At the HSE level, the (101) ZnLa<sub>2</sub>BaS<sub>5</sub> surface (I4/mcm) (terminated by a half-occupied layer of S over S and La, from the bulk band edges) shows a conduction band minimum below the vacuum level of 3.87 eV.
At the HSE level, the (110) MgCu<sub>2</sub>SiS<sub>4</sub> surface (Pmn2<sub>1</sub>) (terminated by MgS over CuS, from the bulk band edges) shows a conduction band minimum below the vacuum level of 2.68 eV.
According to r2SCAN+rVV10, the (100) surface of tetraindium tritelluride (In<sub>4</sub>Te<sub>3</sub>) (Pnnm) (terminated by In over InTe<sub>3</sub>, from the bulk band edges) has a conduction band minimum below the vacuum level of 4.78 eV.
According to HSE, the (111) spinel Rh<sub>2</sub>FeS<sub>4</sub> surface (terminated by Fe over 3 S, from the bulk band edges) has a conduction band minimum below the vacuum level of 5.70 eV.
According to HSE, the (112) surface of Ag2MgSnS4 (I-4) (ending in half a plane of S over Ag2MgSn, from the bulk band edges) has a conduction band minimum below the vacuum level of 5.67 eV.
According to r²SCAN, the (110) surface of Be2SnSiP4 (I-4) (ending in P over BeSi, from the bulk band edges) has a conduction band minimum below the vacuum level of 4.51 eV.
According to HSE, the (101) surface of Sr3Cu2Fe2O5S2 (I4/mmm) (ending in half a plane of Sr over O, from the bulk band edges) has a conduction band minimum below the vacuum level of 1.40 eV.
According to HSE, the (010) surface of AgCdInSe3 (Cm) (ending in AgCdInSe3 over AgCdInSe3, from the bulk band edges) has a conduction band minimum below the vacuum level of 5.00 eV.
At the HSE level, the (01-1) surface of lithium rhenate(VII) (LiReO<sub>4</sub>) (P-1) (terminated by O over 2 O, from the bulk band edges) shows a conduction band minimum below the vacuum level of 3.26 eV.
At the r²SCAN level, the (100) surface of okayamalite (Ca<sub>2</sub>SiB<sub>2</sub>O<sub>7</sub>) (terminated by O over Ca, from the bulk band edges) shows a conduction band minimum below the vacuum level of -0.26 eV.
At the r²SCAN level, the (10-10) hexagonal GaYO<sub>3</sub> surface (P6<sub>3</sub>cm) (terminated by O over YGaO, O and GaYO3, from the bulk band edges) shows a conduction band minimum below the vacuum level of 2.16 eV.
According to r2SCAN+U, the (01-12) PtNiF<sub>6</sub> surface (R-3) (terminated by a half-occupied layer of F over 2 F and NiPt, from the bulk band edges) has a conduction band minimum below the vacuum level of 6.21 eV.
At the r²SCAN level, the (001) ZnCdGe<sub>2</sub>As<sub>4</sub> surface (I-4) (terminated by a half-occupied layer of As over ZnGe, from the bulk band edges) shows a conduction band minimum below the vacuum level of 4.83 eV.
According to r²SCAN, the (10-10) Bi<sub>3</sub>TeO<sub>9</sub>B surface (P6<sub>3</sub>) (terminated by a half-occupied layer of O over a half-occupied layer of O and O, from the bulk band edges) has a conduction band minimum below the vacuum level of 2.77 eV.
At the r²SCAN level, the (110) surface of KYW2O8 (C2/c) (ending in O over 2 O, from the bulk band edges) shows a conduction band minimum below the vacuum level of 3.19 eV.
According to HSE, the (11-22) SnSrTeO<sub>6</sub> surface (P312) (terminated by O over O, from the bulk band edges) has a conduction band minimum below the vacuum level of 3.90 eV.